Simulation summary

| crystal | space group | case | method | remark | result |
|---|---|---|---|---|---|
| rhombohedral Bi2Se3 | R-3m | Hf on Bi's site | DD-RSH-CAM + a hydrogenic model with r2SCAN's band mass | spin-orbit coupling matters here, and is left out; less sure for a partly filled d or f shell; this method missed its lab check | charge-state transition level (0/+) referenced to the VBM 0.75 eV; charge-state transition level (0/+) under the CBM 0.00 eV |
| ordered Ga0.875Al0.125As | F-43m | point defect Re_Al, ordered phase of the alloy | r2SCAN with HSE06 band edges | spin-orbit coupling matters here, and is left out; less sure for a partly filled d or f shell | charge-state transition level (0/+) referenced to the VBM 0.32 eV; charge-state transition level (0/+) under the CBM 1.16 eV |
| rutile GeO2 | P42/mnm | Os on Ge's site, net spin 0 μB at charge +2 and 1 μB at charge +1 | DD-r2SCAN | a lower electronic state was found | charge-state transition level (+/2+) referenced to the VBM 1.16 eV; charge-state transition level (+/2+) under the CBM 3.84 eV |
| Si-I | - | O_i–Pt_Si, most favourable atomic arrangement for each defect charge | DD-r2SCAN | - | charge-state transition level (−/0) referenced to the VBM 0.89 eV; dε(0/-1)/dP, referenced to the VBM 3 meV/GPa; linear pressure coefficient of E_CBM − ε(0/-1) -20 meV/GPa |
| hafnon (HfSiO4) | - | P_Si–Al_Si, most favourable atomic arrangement for each defect charge | DD-r2SCAN | not checked against measurements | charge-state transition level (0/+) referenced to the VBM 1.20 eV; dε(+1/0)/dP, referenced to the VBM -5 meV/GPa; linear pressure coefficient of E_CBM − ε(+1/0) 29 meV/GPa |
| an extra Y atom in fluorosilicate glass (SiOF) with 7% F | - | mean over cells' lowest sites | r2SCAN+rVV10 on r2SCAN geometries | not checked against measurements; the glass is a bond-switching model | charge-state transition level (+/3+) referenced to the VBM 2.16 eV |
| alpha-quartz SiO2 | P3221 | Mg on Si's site next to interstitial H, in its lowest form at each charge | DD-r2SCAN | not checked against measurements | charge-state transition level (−/0) referenced to the VBM 3.67 eV; dε(0/-1)/dP, referenced to the VBM -32 meV/GPa; linear pressure coefficient of E_CBM − ε(0/-1) 161 meV/GPa |
| MgO | Fm-3m | point defect Hf_Mg, overall spin moment 0 μB when the defect charge is +2, 1 μB when it is +1 | HSE | - | charge-state transition level (+/2+) referenced to the VBM 5.56 eV; charge-state transition level (+/2+) under the CBM 0.98 eV |